Calculated properties

1. oxygen vacancy in amorphous In–Ga–Zn–O (In:Ga:Zn = 2:3:1), 174-atom supercell, sample 8: HISS + transition-state theory with r2SCAN prefactors (remark: a learned potential made the glass; not checked against measurements; the highest saddle's energy is only estimated; corrected for the glass's own relaxation) log10 D (cm²/s) at 100 °C, q = +2 -19.4, log10 D (cm²/s) at 200 °C, q = +2 -15.6, log10 D (cm²/s) at 300 °C, q = +2 -13.0, log10 D (cm²/s) at 400 °C, q = +2 -11.3
2. In-Ga-Zn oxide (amorphous, 4:1:1 metal atomic ratio), O atom (bonded to 3 In and 1 Zn; 2.93 Å from the defect) at interstitial H (charge -1; as H on metal; nearest metals In at 1.8 Å, In at 1.9 Å, Zn at 3.1 Å, In at 3.3 Å and Ga at 3.3 Å): r²SCAN (remark: not checked against measurements; a learned potential made the glass; usually not the lowest form at this charge; without the cell's charged background, about 0.2 eV higher per unit of positive charge; with the core hole its sign may differ) initial-state contribution to the O 1s binding energy shift from the average over O atoms in the defect-free film 0.17 eV, O 1s binding energy shift without final-state effects, relative to the same atom in the absence of the defect -0.10 eV
3. gas-phase oxidative addition Rh(EtCp)(CO) + Si2H6 → Rh(EtCp)(SiH3)2(CO): PBE0-D3(BJ)//ωB97X-D3(BJ) (remark: the same calculation in ωB97M-V missed its lab check on transition metals' reaction enthalpies) enthalpy of reaction at 298 K -263.1 kJ mol⁻¹
4. gas-phase dissociation InMeF(dmp) → InF(dmp) + CH3, dmp: 3-dimethylaminopropyl: B2GP-PLYP-D3(BJ)//ωB97X-D3(BJ) (remark: not checked against measurements) bond dissociation energy at 0 K 2.71 eV
5. In-Ga-Zn oxide (amorphous, 1:3:6 metal atomic ratio), Zn atom (bonded to 4 O; 3.88 Å from the defect) at interstitial H (charge +1; as a hydroxyl; nearest metals Zn at 2.4 Å, Zn at 2.5 Å, Zn at 2.7 Å, Ga at 2.9 Å and In at 2.9 Å): r²SCAN (remark: not checked against measurements; a learned potential made the glass; without the cell's charged background, about 0.2 eV higher per unit of positive charge; with the core hole its sign may differ) initial-state contribution to the Zn 1s binding energy shift from the average over Zn atoms in the defect-free film -0.58 eV, Zn 1s binding energy shift without final-state effects, relative to the same atom in the absence of the defect 0.01 eV
6. α-Ge, N_Ge-Al_Ge, at the measured lattice, charge -2, atom: Al with 1 N at 1.87 Å and 3 Ge at 2.49 to 2.54 Å, part of the defect: PBEsol ΔSCF on r2SCAN geometries (remark: such values missed their lab check, which had only other elements; one k-point can split like atoms by about 0.3 eV) ΔEB(Al 2p) relative to Al_Ge (q = -1) 0.49 eV
7. dissociative electron capture by ZrCl₃(NC₄H₈) in the gas phase giving ZrCl₃ + NC₄H₈⁻, ligand: pyrrolidino: PBE0-D3(BJ)//ωB97X-D3(BJ) (remark: not checked against measurements) Eth (thermochemical, 0 K) 3.31 eV
8. In-Ga-Zn oxide (amorphous, 1:4:1 metal atomic ratio), O atom (bonded to 2 Ga and 1 Zn; 3.47 Å from the defect) at an O vacancy holding one H (charge +1; as H on metal; the missing O was bonded to 3 Ga; nearest metals Ga at 1.8 Å, Ga at 2.0 Å, Ga at 2.2 Å, Ga at 3.1 Å and Zn at 3.1 Å): r²SCAN (remark: such values missed their lab check; a learned potential made the glass) electric quadrupole coupling constant C_Q of the O-17 nucleus 5.34 MHz, electric field gradient asymmetry parameter 0.80
9. amorphous SiO2 with 4.1 OH per nm², reaction O-[C2H6ClSi]* + Ru(EtCp)2 → O-Ru(EtCp)* + [C2H6ClSi]EtCp (Ru(EtCp)2 = bis(ethylcyclopentadienyl)ruthenium) at a full inhibitor layer of dichlorodimethylsilane (bound by SiMe2Cl2 + H* → SiC2H6Cl* + HCl; 2.8 per nm²), 1.45 nm² cell: optB88-vdW//r2SCAN+rVV10 (remark: not checked against measurements; from a constrained structure, not a true saddle; one patch of a glass that a learned potential made; the slab has a lower form) ETS relative to the separated reactants 3.90 eV, transition-state energy relative to the adsorbed state 4.74 eV
10. β-Si₃N₄, point defect Y_Si, defects of charge -1 at 1×10²⁰ cm⁻³, no scattering by free electrons or holes, mean over crystal directions: r2SCAN + T-matrix and Boltzmann transport (remark: this method missed its lab check on dopants that give free carriers; the defect's scattering is probably a little low; this method makes the pure crystal's conductivity far too high) 300 K lattice thermal conductivity with phonon MFPs boundary-limited to 20 nm 15.6 W m⁻¹ K⁻¹, 300 K lattice thermal conductivity with phonon MFPs boundary-limited to 100 nm 25.4 W m⁻¹ K⁻¹, 300 K lattice thermal conductivity with phonon MFPs boundary-limited to 1000 nm 35.3 W m⁻¹ K⁻¹
11. the gas-phase reaction NiHBr → Ni + HBr: transition-state theory on ωB97M-V//PBE0-D3(BJ) (remark: not checked against measurements; the saddle lies below the separated products; a ground state's spin is unsure; the program warned about an electronic state) log10 of the high-pressure-limit unimolecular rate constant k∞ in s⁻¹ at 200 °C -6.7, log10 of the high-pressure-limit unimolecular rate constant k∞ in s⁻¹ at 300 °C -3.2, log10 of the high-pressure-limit unimolecular rate constant k∞ in s⁻¹ at 400 °C -0.7
12. In-Ga-Zn oxide (amorphous, 5:1:3 metal atomic ratio), O atom (bonded to 2 In and 2 Zn; 3.61 Å from the defect) at an O vacancy holding two H (charge +2; as one H on metal and a hydroxyl; the missing O was bonded to 3 In and 1 Zn; nearest metals In at 2.0 Å, In at 2.5 Å, In at 2.6 Å, Zn at 2.6 Å and In at 3.6 Å): r²SCAN (remark: not checked against measurements; a learned potential made the glass; without the cell's charged background, about 0.2 eV higher per unit of positive charge; with the core hole its sign may differ) initial-state contribution to the O 1s binding energy shift from the average over O atoms in the defect-free film -0.23 eV, O 1s binding energy shift without final-state effects, relative to the same atom in the absence of the defect 0.09 eV